Formula, Case, Method, Remark, Result
amorphous InGaZnO_x (In/Ga/Zn molar ratio 4/1/1), "In atom (neighbours O at 2.05, 2.07, 2.16, 2.19 and 2.29 Å; nearest metal In at 3.16 Å; 1.97 Å from the defect) at an O vacancy (charge +2; the missing O was bonded to 4 In; nearest metals In at 2.0 Å, In at 2.3 Å, In at 2.5 Å, In at 2.6 Å and In at 3.1 Å)", LAK on r2SCAN geometries, "such values missed their lab check, which had only other elements; a learned potential made the glass; includes a lasting rearrangement of the glass", C_Q (e²qQ/h) of ¹¹⁵In -219 MHz; ηQ 0.26
amorphous In-Ga-O with In:Ga = 3:1, "In atom (with a share of the trapped electrons; neighbours O at 2.04, 2.23, 2.25, 2.37 and 2.39 Å; nearest metal In at 2.87 Å; 1.96 Å from the defect) at an O vacancy (charge 0; the missing O was bonded to 3 In and 1 Ga; nearest metals In at 1.8 Å, In at 2.0 Å, Ga at 2.1 Å, In at 2.7 Å and Ga at 3.7 Å)", HSE06 on r2SCAN geometries, "such values missed their lab check, which had only other elements; a learned potential made the glass; it may ionize in a larger cell", C_Q (e²qQ/h) of ¹¹⁵In -299 MHz; ηQ 0.54
amorphous In-Ga oxide (In:Ga = 2:1), "In atom (bonded to 5 O; 3.79 Å from the defect) at an O vacancy holding two H (charge +2; as one H on metal and a hydroxyl; the missing O was bonded to 2 In and 1 Ga; nearest metals Ga at 1.9 Å, In at 2.2 Å, In at 2.2 Å, In at 3.4 Å and In at 3.7 Å)", r²SCAN, "such values missed their lab check, which had only other elements; a learned potential made the glass; the sign means little, as η is near 1", C_Q (e²qQ/h) of ¹¹⁵In 355 MHz; ηQ 0.95
amorphous InGaZnO_x (In/Ga/Zn molar ratio 3/2/1), "In atom (bonded to 5 O; 3.67 Å from the defect) at interstitial H (charge +1; as a hydroxyl; nearest metals In at 2.5 Å, Zn at 2.5 Å, Zn at 2.8 Å, In at 2.9 Å and In at 3.0 Å)", HSE06 on r2SCAN geometries, "such values missed their lab check, which had only other elements; a learned potential made the glass", C_Q (e²qQ/h) of ¹¹⁵In -242 MHz
amorphous In-Zn-O with In:Zn = 5:1, "In atom (bonded to 7 O; 3.62 Å from the defect) at an O vacancy (charge 0; the missing O was bonded to 3 In and 1 Zn; nearest metals In at 2.0 Å, In at 2.2 Å, In at 2.5 Å, Zn at 3.3 Å and In at 3.5 Å)", r²SCAN, "such values missed their lab check, which had only other elements; a learned potential made the glass; it may ionize in a larger cell; the sign means little, as η is near 1", C_Q (e²qQ/h) of ¹¹⁵In 176 MHz; ηQ 0.91
amorphous InGaZnO_x (In/Ga/Zn molar ratio 2/3/1), "In atom (bonded to 5 O; 3.84 Å from the defect) at interstitial H (charge -1; as H on metal; nearest metals Ga at 1.5 Å, Ga at 2.4 Å, Ga at 2.8 Å, Ga at 3.1 Å and Ga at 3.3 Å)", LAK on r2SCAN geometries, "such values missed their lab check, which had only other elements; a learned potential made the glass; usually not the lowest form at this charge; includes a lasting rearrangement of the glass", C_Q (e²qQ/h) of ¹¹⁵In 232 MHz
amorphous InGaZnO_x (In/Ga/Zn molar ratio 3/1/1), "In atom (bonded to 5 O; 3.26 Å from the defect) at an O vacancy with one H 2.7 Å away (charge -1; as H on metal; the missing O was bonded to 2 In and 1 Ga; the metals nearest to the vacant site are In at 1.5 Å, Ga at 1.7 Å, In at 2.9 Å, Zn at 3.2 Å and In at 3.3 Å)", LAK on r2SCAN geometries, "such values missed their lab check, which had only other elements; a learned potential made the glass; metals trap two of the electrons, and in HSE06 such forms are almost never as stable as charge +1; includes a lasting rearrangement of the glass", C_Q (e²qQ/h) of ¹¹⁵In -211 MHz
amorphous InGaZnO_x (In/Ga/Zn molar ratio 5/1/3), "In atom (bonded to 6 O at 2.10 to 2.39 Å), defect-free, quenched sample 6", LAK on r2SCAN geometries, "such values missed their lab check, which had only other elements; a learned potential made the glass; the sign means little, as η is near 1", C_Q (e²qQ/h) of ¹¹⁵In -180 MHz
amorphous In-Ga oxide (In:Ga = 1:1), "In atom (bonded to 5 O; 3.99 Å from the defect) at interstitial H (charge -1; as H on metal; nearest metals Ga at 1.5 Å, In at 2.0 Å, In at 2.8 Å, Ga at 3.1 Å and In at 3.5 Å)", LAK on r2SCAN geometries, "such values missed their lab check, which had only other elements; a learned potential made the glass; usually not the lowest form at this charge", C_Q (e²qQ/h) of ¹¹⁵In 157 MHz
amorphous In-Zn oxide (In:Zn = 1:1), "In atom (bonded to 6 O; 3.65 Å from the defect) at an O vacancy holding two H (charge 0; as two H on metals; the missing O was bonded to 2 In and 2 Zn; nearest metals Zn at 2.0 Å, In at 2.1 Å, Zn at 2.5 Å, In at 2.7 Å and In at 3.4 Å)", LAK on r2SCAN geometries, "such values missed their lab check, which had only other elements; a learned potential made the glass; the structure isn't a minimum in HSE06", C_Q (e²qQ/h) of ¹¹⁵In 99 MHz
amorphous InGaZnO_x (In/Ga/Zn molar ratio 10/1/1), "In atom (bonded to 6 O; to 5 O without the defect; 2.63 Å from the defect) at interstitial H (charge -1; as a hydroxyl; nearest metals In at 2.5 Å, In at 2.6 Å, In at 2.7 Å, In at 2.7 Å and In at 3.0 Å)", LAK on r2SCAN geometries, "such values missed their lab check, which had only other elements; a learned potential made the glass; it may ionize in a larger cell; metals trap two of the electrons, and in HSE06 such forms are almost never as stable as charge +1; includes a lasting rearrangement of the glass", C_Q (e²qQ/h) of ¹¹⁵In -127 MHz
amorphous In-Zn-O with In:Zn = 1:5, "In atom (bonded to 6 O; 3.86 Å from the defect) at two interstitial H from a split H2 (charge 0; as one H on metal and a hydroxyl; the metals nearest to either H are Zn at 1.7 Å, Zn at 1.7 Å, Zn at 2.3 Å, Zn at 2.4 Å and Zn at 2.6 Å)", r²SCAN, "such values missed their lab check, which had only other elements; a learned potential made the glass", C_Q (e²qQ/h) of ¹¹⁵In 146 MHz; ηQ 0.78
amorphous InGaZnO_x (In/Ga/Zn molar ratio 2/1/3), "In atom (bonded to 5 O; to 6 O without the defect; 2.33 Å from the defect) at an O vacancy holding one H (charge -1; as H on metal; the missing O was bonded to 1 In, 1 Ga and 1 Zn; nearest metals Zn at 1.7 Å, Ga at 1.7 Å, In at 2.3 Å, In at 2.8 Å and Zn at 3.2 Å)", HSE06 on r2SCAN geometries, "such values missed their lab check, which had only other elements; a learned potential made the glass; it may ionize in a larger cell; metals trap two of the electrons, and in HSE06 such forms are almost never as stable as charge +1", C_Q (e²qQ/h) of ¹¹⁵In 214 MHz
amorphous In-Zn-O with In:Zn = 2:1, "In atom (neighbours O at 2.05, 2.05, 2.13, 2.13 and 2.48 Å; nearest metal Zn at 3.21 Å; 3.12 Å from the defect) at interstitial H (charge +1; as a hydroxyl; nearest metals Zn at 2.3 Å, Zn at 2.4 Å, In at 2.7 Å, Zn at 2.9 Å and In at 2.9 Å)", HSE06 on r2SCAN geometries, "such values missed their lab check, which had only other elements; a learned potential made the glass", C_Q (e²qQ/h) of ¹¹⁵In 218 MHz; ηQ 0.78
a-InGaZnO4 at a low density of 4.75 g/cm³, "In atom (bonded to 4 O; 2.52 Å from the defect) at two interstitial H from a split H2 (charge 0; as one H on metal and a hydroxyl; the metals nearest to either H are Zn at 1.9 Å, In at 1.9 Å, Ga at 2.4 Å, In at 2.5 Å and Zn at 3.2 Å)", r²SCAN, "such values missed their lab check, which had only other elements; a learned potential made the glass; the sign means little, as η is near 1", C_Q (e²qQ/h) of ¹¹⁵In -326 MHz; ηQ 1
amorphous In-Zn oxide (In:Zn = 1:2), "In atom (bonded to 6 O; 3.70 Å from the defect) at an O vacancy holding two H (charge +2; as one H on metal and a hydroxyl; the missing O was bonded to 1 In and 3 Zn; nearest metals Zn at 1.7 Å, In at 1.9 Å, Zn at 2.2 Å, Zn at 2.7 Å and In at 3.3 Å)", r²SCAN, "such values missed their lab check, which had only other elements; a learned potential made the glass; the sign means little, as η is near 1", C_Q (e²qQ/h) of ¹¹⁵In -101 MHz; ηQ 0.90
amorphous In-Ga-O with In:Ga = 1:2, "In atom (bonded to 6 O; 3.23 Å from the defect) at an O vacancy holding one H (charge -1; as H on metal; the missing O was bonded to 2 Ga; nearest metals Ga at 1.4 Å, Ga at 1.7 Å, Ga at 2.6 Å, In at 2.9 Å and In at 3.5 Å)", r²SCAN, "such values missed their lab check, which had only other elements; a learned potential made the glass; metals trap two of the electrons, and in HSE06 such forms are almost never as stable as charge +1", C_Q (e²qQ/h) of ¹¹⁵In 242 MHz; ηQ 0.37